Simulation summary

SnCl3 [C2] was studied in r2SCAN, where its density equals 2.99 g/cm³, its energy relative to competing phases equals 14 meV per atom and its energy of cohesion equals 2.91 eV per atom.